Simulation summary

compound, space group, system, functional, remark, result
amorphous oxide of In and Ga in the atomic ratio 2:1, -, "O atom (bonded to 3 In at 2.06 to 2.12 Å), melt-quench model no. 7, without defects", HSE06 on r²SCAN geometries, such values missed their lab check; a learned potential made the glass, quadrupole coupling C_Q of ¹⁷O 6.11 MHz
reaction SiH3CH3* → CH3* + SiH3* on Ni-terminated δ-Ni2Si(100) (axes b < a < c) precovered with 5.7 CO per nm², -, slab area 1.05 × 10⁻¹⁴ cm² per cell, optB88-vdW//rev-vdW-DF2, "not checked against measurements; the layer rearranges into a higher form than its reference, and a lower one may exist", reaction energy (each species adsorbed separately) 0.40 eV
splitting of the silicon–bromine bond of Si(SiH3)3–Br (a cluster mimicking silicon etched with a halogen) by OH⁻ in water, -, "4 extra explicit H2O, [etchant] = 1 M, associative alternative to the lowest pathway found", ωB97M-V/C-PCM//B3LYP-D4, "this method missed its lab check; rough, as a constrained structure stands in for a saddle", Gibbs energy barrier at 25 °C (largest rise from the reactants or any minimum reached first) 34.5 kJ/mol
vacuum-separated Hf0.5Zr0.5O2 (001) slab containing 6 cation layers and constructed from the monoclinic structure (space group P21/c), -, "Hf/Zr planar ordering, 2×1 surface supercell, bare, 1 Ca_Hf and 1 V_O per 53 Å² cell, dopants in the outermost cation layer at the face that was at the lower vacuum level before doping", LDA on r²SCAN+rVV10 geometries, the same calculation in r2SCAN+rVV10 missed its lab check, segregation energy from the film's middle (negative if favorable) -2.226 eV per Ca
clean Ge(100)-p(2×2) buckled-dimer surface after addition of 12.5 F atoms per nm², -, "recoil ejection of F from the surface, 5.395 eV F recoil perpendicular to and away from the surface, outermost site, 1 F–Ge surface bond, cell area 1.28 nm², 0 K, one run", r²SCAN molecular dynamics, -, rise of the F (at 7.74 fs) 0.53 Å; rise of the F (at 17.82 fs) 1.06 Å; rise of the F (at 31.9 fs) 1.58 Å; rise of the F (at 47.17 fs) 2.02 Å; rise of the F (at 70.05 fs) 2.56 Å
Ir (iridium), Fm-3m, "O-S pair (O off-centre on a vacant Ir site and S off-centre on a vacant Ir site), supercell with 108 lattice sites", RPBE on rescaled r²SCAN geometries, "not checked against measurements; may include binding to the vacancies beside the guests; the two sharing one site, which wasn't tried, may be lower; only an order of magnitude, with no vibrational entropy", "log10 of the equilibrium pairing constant (the pairs' concentration over the product of the lone atoms', all per host atom, in dilute solution at 100 °C) 11.6; log10 of the equilibrium pairing constant (the pairs' concentration over the product of the lone atoms', all per host atom, in dilute solution at 400 °C) 6.5"
RuO2 (ruthenium dioxide), P42/mnm, "P_i center, most stable site, P next to 3 O, host Ru displaced off the lattice sites, P taken from P2 gas", r²SCAN+rVV10 on rescaled r²SCAN geometries, "not checked against measurements; run without spin, though r2SCAN would give the crystal moments", solution energy (without zero-point energy) -1.20 eV; solution energy (with zero-point energy from r2SCAN) -1.11 eV
"hydroxylated α-Al2O3(0001), with 15.3 bridging OH per nm²", -, "Al atom (in C4H10AlO4; bonded to O and C, and to 3 O of the surface) of the adsorbed product of the step O-AlMe(OiPr)* + O3 → O-AlMe(OCMe2-OOOH)* (earlier: AlMe2(OiPr) monomer binds at O-H and loses Me as CH4), coverage 0.73 per nm²", r²SCAN ΔSCF on r²SCAN+rVV10 geometries, "its lab check passed, but had no case like this; its calibration, in a metal, may not carry over; the product may have lower forms", "core-level Al 2p3/2 binding energy (from the vacuum level of the adsorbate-free surface, calibrated to one measured line) 77.64 eV"
cubic diamond (carbon), -, "B_C–V_C complex, total spin moment of 1 μB in the -2 charge state and 0 μB in the -3 charge state", HISS, the pair isn't bound at some charges; an unsure charge correction; such values missed their lab check, "relaxation energy (charge -2, from the geometry of charge -3) 0.22 eV; Huang Rhys factor (charge -2, from the geometry of charge -3) 3.2; effective phonon energy (charge -2, along the -2/-3 configuration coordinate) 69 meV; relaxation energy (charge -3, from the geometry of charge -2) 0.18 eV; Huang Rhys factor (charge -3, from the geometry of charge -2) 3.0; effective phonon energy (charge -3, along the -2/-3 configuration coordinate) 61 meV"
CH3NH2 adsorbed on Si-terminated Mo5Si3(110), -, -, detailed balance with unit sticking on r²SCAN+rVV10//rev-vdW-DF2, the same calculation in rev-vdW-DF2 missed its lab check on binding energies, log10 of the desorption rate constant in s⁻¹ (200 °C) 5.2; log10 of the desorption rate constant in s⁻¹ (300 °C) 7.1; log10 of the desorption rate constant in s⁻¹ (400 °C) 8.5
IrSi (iridium monosilicide), Pnma, "dissolved Pt, element-rich limits at μ_i = μ_i(pure element) or where a vacancy formation energy reaches zero, other compounds neglected", PBEsol on r²SCAN geometries, not checked against measurements, "equilibrium activation energy of diffusion as an interstitial, from its most stable site (Ir-rich) 3.62 eV; equilibrium activation energy of diffusion as an interstitial, from its most stable site (Si-rich) 5.07 eV"
8-formula-unit perovskite BaTiO3 cell containing 1 Zn in place of Ti and 1 vacant O site, -, "space group Cm, lowest-energy configuration sampled, fully relaxed at zero pressure", r²SCAN+rVV10, not checked against measurements, largest displacement of O from its ideal site 0.14 Å
monoclinic hafnium oxide, -, "Nb_Hf–Si_Hf complex, charge +1, atom: Si with 4 O at 1.64 to 1.72 Å, part of the defect", PBEsol ΔSCF on r²SCAN geometries, such values missed their lab check; the frozen core may make Si's shifts 10 to 20% too large, core-level Si 2p binding-energy shift (relative to Si on Hf's site at charge 0) 0.13 eV
Si(100)-(2×1):H (one H per dimer atom), -, "reaction Si-H* + Zr(NEtMe)4 → Si-NEtMe* + ZrH(NEtMe)3 (ligand's swap with surface hydrogen), simulation box cross-sectional area: 1.18 nm2", HSE06-D3(BJ)//r²SCAN+rVV10 with a ωB97M-V cluster correction, not checked against measurements; the saddle covers only part of the step, "overall barrier (largest rise from any state to a later one, desorption included) 1.29 eV"
amorphous oxide of In and Zn in the atomic ratio 1:3, -, "Zn atom (with a share of the trapped electrons; neighbours O at 1.98, 2.03 and 2.08 Å; nearest metal Zn at 2.49 Å; 2.49 Å from the defect) at interstitial H (charge -1; as a hydroxyl; nearest metals Zn at 2.2 Å, Zn at 2.4 Å, Zn at 2.5 Å, Zn at 2.5 Å and Zn at 2.6 Å)", r2SCAN meta-GGA, "not checked against measurements; a learned potential made the glass; it may ionize in a larger cell; metals trap two of the electrons, and in HSE06 such forms are almost never as stable as charge +1; without the cell's charged background, about 0.2 eV higher per unit of positive charge; with the core hole its sign may differ", initial-state Zn 1s binding-energy shift (relative to its element's mean in the defect-free film) 0.88 eV; initial-state Zn 1s binding-energy shift (relative to the same atom without the defect) 0.52 eV
amorphous In-Ga-Zn oxide (In:Ga:Zn = 1:1:2), -, "O atom (neighbours Zn at 1.91 Å (which has 4 O), Zn at 2.05 Å (5 O), In at 2.16 Å (5 O), In at 2.42 Å (5 O); 2.99 Å from the defect) at an O vacancy holding two H (charge 0; as two H on metals; the missing O was bonded to 2 In and 2 Zn; nearest metals Zn at 1.8 Å, In at 2.2 Å, In at 2.4 Å, Zn at 2.6 Å and Ga at 3.3 Å)", HSE06 on r²SCAN geometries, such values missed their lab check; a learned potential made the glass, quadrupole coupling C_Q of ¹⁷O 1.18 MHz; field-gradient asymmetry η 0.39
pre-reaction complex of the gas-phase protonolysis Sb(N(CH3)2)3 + CH3OH → Sb(N(CH3)2)2(CH3O) + HN(CH3)2, -, 2S+1 = 1, r²SCAN-D4//ωB97X-D3(BJ), not checked against measurements, enthalpy at 298 K relative to the separated reactants -28.4 kJ/mol
anatase TiO2, I41/amd, "Cr on Ti's site, charge 0, spin 1, about C2v symmetry, nucleus: Ti with 6 O at 1.94 to 1.98 Å, 3.75 Å from the atom with the most spin, mean of 2 alike", HSE06 hybrid DFT, not checked against measurements, quadrupole coupling eQVzz/h of ⁴⁷Ti 8.97 MHz; field-gradient asymmetry η 0.06
"Rh(acac)(CO)2 on the H-precovered Rh(211) slab, 11.2 H nm⁻²", -, "1.78 nm² cell, acac: acetylacetonate", r²SCAN+rVV10//rev-vdW-DF2, the same calculation in rev-vdW-DF2 missed its lab check on clean surfaces; the slab's lower magnetic state isn't used, adsorption energy (negative if bound) -3.75 eV
Si dangling bond bonded to three C atoms near the interface between nitrided SiO2 and the polar faces of 4H-SiC, -, "0.7 Å into the 4H-SiC from interface 1, the Si face, (0001), of 4H-SiC against nitrided SiO2, total charge 0, reaction: Si-F + H2O → Si-OH + HF", HISS, one path at one site in one model; an end point may not be fully relaxed; the path dips below its start; not checked against measurements, energy of the initial state relative to the neutral passivated site alone and H2O in the gas 0.51 eV
non-defective Si-O bond near the SiO2-on-Si0.75Ge0.25(001) interface (Si0.75Ge0.25 strained to Si), -, "0.8 Å into the amorphous SiO2 from interface 1, total charge 0, reaction: among the atoms of Si-O + HCl, a step that breaks Cl-H and forms Si-Cl and O-H", r2SCAN meta-GGA, one path at one site in one model; a more direct path may be much lower; not checked against measurements, energy of the transition state relative to the neutral site alone and HCl in the gas 1.89 eV
Si3H8* + F* → SiH3SiH2SiH2* + HF* step on Si-terminated TaSi2(10-12) bearing a F precoverage of 15.7 atoms per nm², -, slab area 1.53 × 10⁻¹⁴ cm² per cell, harmonic transition-state theory on RPBE//rev-vdW-DF2, "the surface itself rearranges; the layer rearranges into a lower form than its reference; an adsorbed state may be short-lived; it may split as it lands; the layer rearranges into a higher form than its reference, and a lower one may exist; the layer has a lower arrangement that the search missed; the barrier may be far too high, as the path may not begin at the reactant's lowest pose; the search may have missed a lower arrangement of the layer; may include a further rebuilding of the surface", "log10 of the forward rate constant in s⁻¹ (200 °C, per site at unit coverages) -26.0; log10 of the forward rate constant in s⁻¹ (300 °C, per site at unit coverages) -19.2; log10 of the forward rate constant in s⁻¹ (400 °C, per site at unit coverages) -14.5"
reaction Sc(Me-amd)Cp2(g) + 3/2 SiH3N(CH3)2(g) → ScSi(s) + 27/4 C2H4(g) + 7/2 HCN(g) + 1/2 SiH4(g), -, "Me-amd: N,N'-dimethylacetamidinate", rev-vdW-DF2, "this method missed its lab check, putting depositions too far uphill", electronic reaction energy 10.32 eV; reaction free energy with each gas at 1 bar (200 °C) 3.58 eV; reaction free energy with each gas at 1 bar (300 °C) 2.30 eV; reaction free energy with each gas at 1 bar (400 °C) 1.03 eV
Al2SiO5 on GaN(0001), -, Al atom (bonded to 4 O at 1.73 to 1.84 Å and 1 F at 2.10 Å; bonded to the added F; 2.8 Å into the amorphous Al2SiO5 from the interface at the Ga face (0001) of GaN) at a Ga dangling bond (backed by three N) with added F (charge 0; 0.2 Å into the GaN from the interface at the Ga face (0001) of GaN) in a stack, r²SCAN ΔSCF on HSE06 geometries, atoms' shifts narrowly missed their lab check; one small model of the interface; the frozen core made Al's shifts 12% off in test molecules, core-level Al 2p binding-energy shift (relative to the mean line inside the amorphous Al2SiO5 without the defect) -1.09 eV